According to r²SCAN, the oxygen vacancy with an added fluorine atom near the interface of amorphous Al2O3 deposited on β-Ga2O3(-201) (in the amorphous Al2O3, 5.0 Å away from interface 1) (remark: one site in one model; a lower structure may be missing; not checked against measurements) has a binding energy (positive if bound) relative to interstitial F 5.2 Å into the amorphous Al2O3 (Fermi level at the VBM of β-Ga2O3) of 2.50 eV, a binding energy (positive if bound) relative to interstitial F 5.2 Å into the amorphous Al2O3 (Fermi level at mid-gap of β-Ga2O3) of 2.50 eV and a binding energy (positive if bound) relative to interstitial F 5.2 Å into the amorphous Al2O3 (Fermi level at the CBM of β-Ga2O3) of 2.50 eV.